When interstitial He in KNaLa2V2O8 (P4/nmm) is calculated with r²SCAN, the binding energy of one added He atom is -0.48 eV, the volume that one added He atom takes up is 6.1 Å³ and the change of the cell's net moment with one He atom added is 0.00 μB.

When zinc tantalate (ZnTa$_{2}$O$_{6}$) (Pbcn) is calculated with r²SCAN, the electronic permittivity by r2SCAN is 4.66.

When the Ba$_{4}$Ir$_{4}$LaO$_{24}$Sr$_{3}$Ta$_{4}$ (1 0 0) surface (P$\bar{4}$3m) is calculated with r²SCAN, the surface energy is 1.1 J/m2.

When Cs$_{2}$HgS$_{4}$Sn (P2$_{1}$/c) is calculated with r2SCAN+rVV10, at 300 K with vibrations, the volume at 300 K with vibrations by r2SCAN is 33.67 Å³ per atom.

We ran r²SCAN on FeGa (R$\bar{3}$m) and found that its energy of formation is -0.1 eV/atom.

When the Re$_{5}$W$_{3}$Zr$_{4}$ (3 0 2) surface (Amm2) is calculated with r²SCAN, the surface energy is 3.0 J/m2.

When GdNO$_{3}$Rb$_{2}$Th (Pm) is calculated with r2SCAN+rVV10, the net moment is 0.0 μB/atom.

We ran r²SCAN on a neutral Ag-site vacancy (V$_\text{Ag}$) in Ag$_{2}$MgS$_{6}$Se$_{2}$Sn$_{3}$ (R$\bar{3}$m) (Ag-rich) and found that its defect formation energy is 1.4 eV.

We ran r²SCAN on Ag$_{12}$Au$_{7}$IrZn$_{8}$ (R3m) and found that its density is 12.26 g/cm³, its energy above competing phases is 119 meV/atom, its cohesive energy is 2.79 eV/atom and its states at Fermi level is 0.28 per eV per atom.

We ran PBEsol on Sm3IrIn5 (P-62m) and found that its bulk modulus is 78 GPa.

When CaInN (P4/nmm) is calculated with r²SCAN, the density is 5.12 g/cm³, the cohesive energy is 3.78 eV/atom and the states at Fermi level is 0.12 per eV per atom.

When Al$_{3}$CuN$_{5}$P (P2$_{1}$) is calculated with r²SCAN, the energy of formation is -1.1 eV/atom.